| Formula | Symmetry | System | Functional | Remark | Result |
|---|---|---|---|---|---|
| reaction AlH(dmap)* → AlH* + dmap* on Al/Ni-terminated NiAl(110) | - | dmap: 1-dimethylamino-2-propoxide | optB88-vdW//rev-vdW-DF2 | the same calculation in rev-vdW-DF2 missed its lab check | intrinsic activation energy of the surface step, from the adsorbed reactant 1.65 eV |
| gas-phase SiF₃⁺ production via e⁻ + Si(SiH₃)F₃ → SiF₃⁺ + SiH₃ + 2e⁻ | - | - | B2GP-PLYP-D3(BJ)//ωB97X-D3(BJ) | not checked against measurements | thermodynamic threshold (T = 0 K) 12.60 eV |
| antipolar Pbca phase of ZrO₂ with 6.25% of the cations replaced by Gd, another 3.12% by Ce and 1.56% of the O atoms removed for charge compensation | - | relaxed lattice parameters and positions (zero stress), one Zr₂₉Gd₂CeO₆₃ SQS, no configurational averaging | DFT-PBEsol | not checked against measurements | energy difference from the polar Pca2_1 phase, E − E(Pca2_1) -4.0 meV per formula unit |
| ferroelectric orthorhombic (Pca2_1) HfO₂ with 3.12% uncompensated oxygen vacancies (per O site) | - | in its most stable orientation for a coherent match to the (111) plane of the polar polymorph under -2% biaxial strain, Hf₃₂O₆₂ supercell | DFT-PBEsol | not checked against measurements | energy above the polar Pca2_1 film -0.3 meV per formula unit |
| wurtzite GaN | P6₃mc, No. 186 | nearest-neighbor P(N)–P(N) pair, charge +2, atom: P with 4 Ga at 2.26 to 2.53 Å and 1 P at 2.33 Å, part of the defect | HSE06 ΔSCF on r2SCAN geometries | such values missed their lab check, which had only other elements | P 2p BE shift referenced to the phosphorus-on-gallium defect with charge +2 -4.04 eV |
| dissociative (e, 2e) ionization of an isolated GeH₂(CF₃) molecule into free CF₃ and the loosely bound complex GeH₂⁺ | - | - | PBE0-D3(BJ)//ωB97X-D3(BJ) | not checked against measurements | thermodynamic threshold (T = 0 K) 10.87 eV |
| SiO₂(101) (α-cristobalite, OSiMe3: 2.4 nm⁻², OH: 2.4 nm⁻²) | - | surface C atom (bonded to 3 H, and to C of the adsorbate; 1.2 Å below the adsorbate-free surface's top heavy atom) beside reacted butanal (turned into C5H11O (with CH3 from the slab, on Si)), coverage = 0.61/nm2 | r2SCAN on r2SCAN+rVV10 geometries | one of several forms of this termination; other products may be lower | ground-state partial charge on C from Bader analysis 0.00 e; Q_Bader of C (final state, incl. core-hole charge) -1.09 e |
| the gas-phase dissociative electron attachment e⁻ + PH2(NMe2) → PH(NMe2)⁻ + H | - | - | PBE0-D3(BJ)//ωB97X-D3(BJ) | not checked against measurements | thermodynamic threshold (T = 0 K) 2.36 eV |
| parallel bilayer of Bi2Se3 on InSe in AbbA AbCaB stacking | - | stacking listed bottom to top, anions in uppercase, layers strained to a common in-plane lattice constant | rev-vdW-DF2 | not checked against measurements; sensitive to the choice of valence shells | energy relative to AbbA BcAbC stacking 98.48 meV per unit cell; interlayer separation measured between the facing planes of atoms 3.671 angstrom |
| bimolecular gas-phase abstraction step H + NiCl₂ → NiCl + HCl | - | - | ωB97M-V//ωB97X-D3(BJ) | - | Eckart tunneling coefficient of the highest-lying transition state at 100 °C 1; Eckart tunneling coefficient of the highest-lying transition state at 200 °C 1; Eckart tunneling coefficient of the highest-lying transition state at 300 °C 1; Eckart tunneling coefficient of the highest-lying transition state at 400 °C 1 |
| rhombohedral LaAlO₃ | R3̄c, No. 167 | interstitial N (Nᵢ) diffusion, path: the lowest for long-range travel, charge -1 | DFT-HSE06 | rough, as the host's stress is far from linear; a rival form or path lies close; not checked against measurements | lowest principal value of the migration dipole tensor, P_saddle − ⟨P_ground⟩ with the ground state averaged over its orientations (positive when it dilates the lattice) -10.1 eV; intermediate principal value of the saddle-point elastic dipole tensor relative to the orientation-averaged ground state (positive = expansive) 5.0 eV; ΔP_max, largest principal elastic dipole of the transition state after subtracting the orientation-averaged ground-state dipole (positive for dilatation of the crystal) 11.6 eV |
| monoclinic (P21/c) HfO2 with Ga on 18.8% of the cation sites and compensating vacancies on 4.69% of the O sites | - | stress-free, one quasi-random Hf26Ga6O61 cell | HSE06 on r2SCAN+rVV10 geometries | not checked against measurements | highest occupied electronic level measured from that of the polar Pca2_1 structure, with energies lined up at the anions 0.01 eV; conduction-band-minimum shift from the polar Pca21 phase's value, anion-aligned 0.16 eV |
| Sc/P co-substituted HfO₂ (monoclinic, P21/c) with cation fractions of 9.38% and 9.38%, respectively | - | relaxed lattice parameters and positions (zero stress), one Hf₂₆Sc₃P₃O₆₄ SQS, no configurational averaging | DFT-HSE06 | not checked against measurements | calculated bandgap energy (counting any defect levels) 5.70 eV |
| ZnInGaO₄ | R3m, No. 160 | Ge(In) center, under the most favourable growth conditions for the dopant, Δμ_Ge = 0 eV and Δμ_In = -0.34 eV relative to the elemental phases | r2SCAN with HSE06 band edges + a hydrogenic model with r2SCAN's band mass | not checked against measurements | formation energy in the 0 charge state with the Fermi level at the valence band maximum 0.90 eV |
| polar orthorhombic (Pca21) HfO2 with Lu on 6.25% of the cation sites and compensating vacancies on 1.56% of the O sites | - | stress-free, one quasi-random Hf30Lu2O63 cell | DFT (LDA) | not checked against measurements | a-axis lattice constant 5.188 angstrom; b 4.987 angstrom; c-axis lattice parameter 5.021 angstrom |
| CH₂CCH₂* + O* → CH₂CCH* + OH* on Ir(111) | - | - | optB88-vdW//rev-vdW-DF2 | not checked against measurements | ΔE of reaction with adsorbates at infinite separation 0.15 eV |
| the reaction Rh(acac)(CO)2* + O* → Rh(CH3C(O)CHC(CH2)O)(CO)2* + OH* on Rh(111) precovered with 7.6 O per nm² | - | 1.57 nm² cell, acac: acetylacetonate | harmonic transition-state theory on r2SCAN+rVV10//rev-vdW-DF2 | the same calculation in rev-vdW-DF2 missed its lab check on clean surfaces' barriers; the layer rearranges into a higher form than its reference, and a lower one may exist; the search may have missed a lower arrangement of the layer; the slab's lower magnetic state isn't used; may be too fast, as any rise to the separated fragments isn't counted | log10 k_fwd (s⁻¹ per site, unit coverages) at 200 °C 4.2; log10 k_fwd (s⁻¹ per site, unit coverages) at 300 °C 5.6; log10 k_fwd (s⁻¹ per site, unit coverages) at 400 °C 6.6 |
| hydroxylated monoclinic HfO2(-111), with 2.3 terminal OH and 2.3 bridging OH per nm² | - | Hf atom (in C5H6HfO; bonded to O and 5 C, and to 3 O of the surface) of the adsorbed product of the step (O)2Hf(C5H5)(NMe2)* + H2O → (O)2Hf(C5H5)(OH)* + HNMe2 (earlier: HfCp(NMe2)3 binds at O-H and loses NMe2 as HNMe2, then the grafted group loses NMe2 as HNMe2 to another O-H), coverage 0.76 per nm² | r2SCAN ΔSCF on r2SCAN+rVV10 geometries | not checked against measurements; the product may have lower forms; less sure for a transition metal in a compound | Hf 4f7/2 binding energy shift with respect to Hf coordinated by 3 N and 5 C in gas-phase CpHf(NMe2)3 0.72 eV; initial-state part of the Hf 4f7/2 shift (relative to Hf bonded to 3 N and 5 C in gaseous HfCp(NMe2)3) 1.43 eV; final-state (screening) part of the Hf 4f7/2 shift (relative to Hf bonded to 3 N and 5 C in gaseous HfCp(NMe2)3) -0.71 eV |
| wurtzite ZnO | P6₃mc, No. 186 | Na(Zn) center, q = -1, n_def = 1 × 10²⁰ cm⁻³, no scattering by free carriers | r2SCAN + T-matrix and Boltzmann transport | this method missed its lab check on dopants that give free carriers; the defect's scattering is probably a little low | 300 K lattice thermal conductivity k⊥c 38.7 W m⁻¹ K⁻¹; c-axis lattice thermal conductivity κL at 300 K 41.8 W m⁻¹ K⁻¹ |
| Ni_3 on clean W-terminated WC(0001) | - | lowest-lying isomer found, unreacted with the support | r2SCAN+rVV10 | this method missed its lab check | binding energy per atom relative to isolated adatoms (positive = bound) 0.17 eV; detachment energy of one atom to an isolated adatom 0.41 eV; per-atom energy with the bulk metal as zero 0.12 eV; per-atom atomisation energy of the adsorbed cluster into gas-phase atoms, leaving the clean slab 4.72 eV |
| ordered Hf₀.₅Zr₀.₅O₂ | Pc, No. 7 | Co(Hf) center, total spin moment of 3 μB in the -2 charge state and 2 μB in the -3 charge state | DD-r2SCAN | the host also self-traps holes; such values missed their lab check | full width at half maximum of the emission band at 0 K for hole capture at charge -3 0.51 eV |
| diamond cubic Si | - | In(Si) center, total spin moment of 1 μB in the 0 charge state and 0 μB in the -1 charge state | DFT-HSE06 | depends on the cell's size; such values missed their lab check | emission FWHM at 0 K for electron capture in charge state 0 0.10 eV |
| V_O with added S near the a-Al₂O₃/a-In₃GaZn₂O₈ interface | - | 0.4 Å from interface 1 on the amorphous In₃GaZn₂O₈ side | DFT-HSE06 | one site in one model; a metastable level; the glass itself may hold the carrier; the passivant doesn't stay bonded at the defect; includes a wider rearrangement of the stack; this method missed its lab check | Et − Ev (+3/+2), a-In₃GaZn₂O₈ 0.94 eV |
| GeSi3 | P-4m2 | interstitial Zn, an ordered alloy, with the pure elements as reservoirs | r2SCAN with HSE06 band edges | a lower state may be missing; not checked against measurements | ΔHf (EF = E_VBM + Eg/2) 2.38 eV; favored charge state for the Fermi level at the gap center 1 e |
| cyclo[CH2CH2CH2CH2CH2CH2CHCH] adsorbed on Pt(111) | - | - | detailed balance with unit sticking on optB88-vdW//rev-vdW-DF2 | the same calculation in rev-vdW-DF2 missed its lab check on binding energies | desorption rate constant at 200 °C, log10(k/s⁻¹) -0.7; desorption rate constant at 300 °C, log10(k/s⁻¹) 2.6; desorption rate constant at 400 °C, log10(k/s⁻¹) 4.9 |
| CH₃CH* dissociation to CH₃C* + H* over the Ru/Si-terminated CsCl-type RuSi(110) slab | - | - | rev-vdW-DF2 | - | dTS(C-H), breaking bond 1.55 angstrom; magnitude of the imaginary vibrational wavenumber at the saddle point, slab kept rigid 689 cm⁻¹; Q_ads^TS (Bader, net) -0.94 e; zero-point energy contribution to the forward activation barrier -0.10 eV |
| coincidence interface of Al-terminated θ-CuAl2(001) with two sheets of graphene | - | commensurate 3:20 surface cells, θ = 15°, ε(graphene) = 3.5%, -0.4% | DFT-r2SCAN | this method missed its lab check; an idealized interface; the partner is strained, as a thick film wouldn't be; a lower structure may exist | work of adhesion, Wad 0.07 J/m² |
| a-In-Ga-O (cation ratio In:Ga = 1:5) | - | Ga atom (bonded to 5 O; 4.00 Å from the defect) at an O vacancy holding one H (charge -1; as H on metal; the missing O was bonded to 3 Ga; nearest metals Ga at 1.6 Å, In at 1.8 Å, Ga at 2.1 Å, Ga at 3.1 Å and Ga at 3.4 Å) | LAK on r2SCAN geometries | such values missed their lab check; a learned potential made the glass; metals trap two of the electrons, and in HSE06 such forms are almost never as stable as charge +1; the sign means little, as η is near 1 | nuclear quadrupole coupling constant C_Q of ⁷¹Ga -12.4 MHz |
| P63mc 4H-SiC with 6.25% Sb occupancy of the Si sublattice (3.0×10²¹ cm⁻³) | - | ordered neutral k-site dopants, 4 C neighbors, undoped-host lattice (r2SCAN), site sym. 3m, w/o SOC | DFT-r2SCAN | the same calculation in HSE06 missed its lab check; another form is close in energy, and other methods may prefer it | Drude effective mass of the dopant-free host with as many conduction electrons, modelled with rigid bands 0.509 m0; unscreened plasma energy of the undoped host in the rigid-band approximation at the same electron concentration 2.86 eV |
| atomic O on the Al/Sc-terminated Al3Sc(111) surface | - | the most weakly bound atom of an adsorbed layer of 4.6 O atoms/nm² (4 per cell), with the others left on the surface, most stable site | rev-vdW-DF2 | - | maximum host-atom displacement induced by all O atoms in the cell 0.25 angstrom; host-lattice strain energy per cell due to all O atoms 0.47 eV |
| clean molybdenum (110) versus OH-terminated amorphous Al₂O₃ (7.2 OH/nm²) | - | initial uptake of trimethylgallium after the inhibitor aniline (100 Pa; a full layer wherever it stays), P_prec = 10 Pa | transition-state theory on optB88-vdW//r2SCAN+rVV10 (no better than guessing on published processes) | r2SCAN+rVV10 missed its lab check on sticking probabilities; first steps on ideal surfaces, not a film's selectivity; one patch of a glass that a learned potential made; the slab has a lower form; this approach missed its lab check on selectivity | log10 of the Mo(110)/Al₂O₃ uptake rate ratio at 150 °C -15.2 |
| 180° polarization domain wall on the (110) plane of orthorhombic Hf₀.₅Zr₀.₅O₂ (space group No. 29, Pca2_1) | - | with the tetragonal pattern kept and the polar layers shifted by half a cell, cations ordered in planes that alternate along c | r2SCAN+rVV10 | not checked against measurements | domain-wall energy 395.7 mJ/m²; wall-migration barrier for the entire wall advancing one step, each O staying in its own cation tetrahedron 27.7 mJ/m²; zero-barrier field for whole-wall motion (T = 0 K, oxygen remaining in its tetrahedral cation cage) 1.6 MV/cm; polarisation jump ΔP across the wall, oxygen not leaving its cation tetrahedron 107.8 μC/cm2; excess length normal to the domain wall 8 pm |